Compound & System & Theory & Remark & Rate coefficient for ionization by electron impact (Maxwell–Boltzmann distribution, k_BT_e = 2 eV) [m³/s] & Rate coefficient for ionization by electron impact (Maxwell–Boltzmann distribution, k_BT_e = 3 eV) [m³/s] & Rate coefficient for ionization by electron impact (Maxwell–Boltzmann distribution, k_BT_e = 5 eV) [m³/s] & Rate coefficient for ionization by electron impact (Maxwell–Boltzmann distribution, k_BT_e = 10 eV) [m³/s] \\
\hline
gaseous AlCl2(OH) & name: dichloro(hydroxo)aluminium & binary-encounter-Bethe (BEB) theory on G0W0 levels//ωB97X-D3(BJ) & not checked against measurements & 1.4e-16 & 1.6e-15 & 1.2e-14 & 7.2e-14 \\
gaseous ZnCl2(SMe2) & name: dichloro(dimethyl sulfide)zinc & binary-encounter-Bethe (BEB) theory on G0W0 levels//ωB97X-D3(BJ) & not checked against measurements & 4.3e-16 & 3.8e-15 & 2.5e-14 & 1.3e-13 \\
gaseous SnEtCl & name: chloro(ethyl)tin & binary-encounter-Bethe (BEB) theory on G0W0 levels//ωB97X-D3(BJ) & not checked against measurements & 6e-16 & 4.2e-15 & 2.5e-14 & 1.1e-13 \\
gaseous Mg(SH) & name: (sulfanyl)magnesium & binary-encounter-Bethe (BEB) theory on G0W0 levels//ωB97X-D3(BJ) & not checked against measurements & 1e-15 & 5.4e-15 & 2.4e-14 & 8.9e-14 \\
gaseous GaH2(OH) & name: dihydrido(hydroxo)gallium & binary-encounter-Bethe (BEB) theory on G0W0 levels//ωB97X-D3(BJ) & not checked against measurements & 9.5e-17 & 9.3e-16 & 6.8e-15 & 3.7e-14 \\
gaseous SiMe3(NC4H8) & name: trimethyl(pyrrolidino)silane & binary-encounter-Bethe (BEB) theory on G0W0 levels//ωB97X-D3(BJ) & not checked against measurements & 6.7e-16 & 5.4e-15 & 3.5e-14 & 1.9e-13 \\
gaseous Ta(NtBu)F2 & name: (tert-butylimido)difluorotantalum & binary-encounter-Bethe (BEB) theory on G0W0 levels//ωB97X-D3(BJ) & not checked against measurements & 5.3e-16 & 4.1e-15 & 2.6e-14 & 1.4e-13 \\
gaseous C6H6 & name: benzene & binary-encounter-Bethe (BEB) theory on G0W0 levels//ωB97X-D3(BJ) & not checked against measurements & 4.6e-16 & 3.4e-15 & 2e-14 & 1e-13 \\
gaseous YCp2(SH) & name: bis(cyclopentadienyl)(sulfanyl)yttrium & binary-encounter-Bethe (BEB) theory on Hartree-Fock orbitals with an ωB97M-V threshold & not checked against measurements & 1.5e-15 & 9.5e-15 & 5.1e-14 & 2.3e-13 \\
gaseous [ZnCl2]2 & name: zinc dichloride dimer & binary-encounter-Bethe (BEB) theory on G0W0 levels//ωB97X-D3(BJ) & not checked against measurements & 2.6e-16 & 2.7e-15 & 2e-14 & 1.1e-13 \\
gaseous ReCl4 & name: rhenium tetrachloride & binary-encounter-Bethe (BEB) theory on G0W0 levels//ωB97X-D3(BJ) & not checked against measurements & 4.4e-16 & 3.8e-15 & 2.6e-14 & 1.4e-13 \\
gaseous GaCl2(NSi2H6) & name: dichloro(disilylamido)gallium & binary-encounter-Bethe (BEB) theory on G0W0 levels//ωB97X-D3(BJ) & not checked against measurements & 3.4e-16 & 3.4e-15 & 2.5e-14 & 1.4e-13 \\
gaseous CFClI2 & name: chlorofluorodiiodomethane & binary-encounter-Bethe (BEB) theory on G0W0 levels//ωB97X-D3(BJ) & not checked against measurements & 6.3e-16 & 4.8e-15 & 2.8e-14 & 1.3e-13 \\
gaseous RuBr(CO)4 & name: bromotetracarbonylruthenium & binary-encounter-Bethe (BEB) theory on G0W0 levels//ωB97X-D3(BJ) & not checked against measurements & 8e-16 & 5.4e-15 & 3.1e-14 & 1.5e-13 \\
gaseous ZnF2 & name: zinc difluoride & binary-encounter-Bethe (BEB) theory on G0W0 levels//ωB97X-D3(BJ) & not checked against measurements & 2e-17 & 3.1e-16 & 3.2e-15 & 2.3e-14 \\
gaseous MgEtCl & name: chloro(ethyl)magnesium & binary-encounter-Bethe (BEB) theory on G0W0 levels//ωB97X-D3(BJ) & not checked against measurements & 3.9e-16 & 3.2e-15 & 2e-14 & 9.9e-14 \\